Calculated properties

With r²SCAN, we obtain for K2ZrF6 (potassium zirconium fluoride) (space group C2/c) a clamped-ion dielectric permittivity ε(∞) of 2.27.
Calculations on Ca2SbI (space group R-3m) with r²SCAN yield a clamped-ion dielectric permittivity ε(∞) of 6.12.
Calculations on KAgTe (space group P63/mmc) with r²SCAN yield a clamped-ion dielectric permittivity ε(∞) of 6.68.
With r²SCAN, we obtain for Tl2CdGeTe4 (space group I-42m) a clamped-ion dielectric permittivity ε(∞) of 11.97.
With r²SCAN, we obtain for Li2SnF6 (lithium tin fluoride) (space group P-31m) a clamped-ion dielectric permittivity ε(∞) of 2.17, a frequency of the lowest-lying optic mode at the zone centre of 175 cm⁻¹ and a highest phonon frequency at Γ with the non-analytical term correction of 630 cm⁻¹.
Calculations on LiTaF6 (lithium tantalum fluoride) (space group Fm-3m) with GGA-PBEsol yield a clamped-ion dielectric permittivity ε(∞) of 2.05, a frequency of the lowest-lying optic mode at the zone centre of 13 cm⁻¹ and a highest phonon frequency at Γ with the non-analytical term correction of 699 cm⁻¹.
With r²SCAN, we obtain for Tl2CdSnTe4 (thallium cadmium tin telluride) (space group I-42m) a clamped-ion dielectric permittivity ε(∞) of 11.74.
Calculations on Ba2SbI (space group R-3m) with r²SCAN yield a clamped-ion dielectric permittivity ε(∞) of 5.96.
Calculations on MgSnF6 (magnesium tin fluoride) (space group Fm-3m) with r²SCAN yield a clamped-ion dielectric permittivity ε(∞) of 1.88, a frequency of the lowest-lying optic mode at the zone centre of -50 cm⁻¹ and a highest phonon frequency at Γ with the non-analytical term correction of 683 cm⁻¹.
With r²SCAN, we obtain for Cs2SnF6 (space group P-3m1) a clamped-ion dielectric permittivity ε(∞) of 2.20, a frequency of the lowest-lying optic mode at the zone centre of 56 cm⁻¹ and a highest phonon frequency at Γ with the non-analytical term correction of 577 cm⁻¹.
Calculations on Ba2BiScO6 (barium bismuth scandium oxide) (space group Fm-3m) with r²SCAN yield a clamped-ion dielectric permittivity ε(∞) of 4.64, a frequency of the lowest-lying optic mode at the zone centre of 35 cm⁻¹ and a highest phonon frequency at Γ with the non-analytical term correction of 713 cm⁻¹.
With r²SCAN, we obtain for Ba2BiBr (barium bismuth bromide) (space group R-3m) a clamped-ion dielectric permittivity ε(∞) of 6.66.
With HSE, we obtain for Cs2PbO3 (cesium lead oxide) (space group Cmcm) a clamped-ion dielectric permittivity ε(∞) of 3.49, a frequency of the lowest-lying optic mode at the zone centre of -20 cm⁻¹ and a highest phonon frequency at Γ with the non-analytical term correction of 616 cm⁻¹.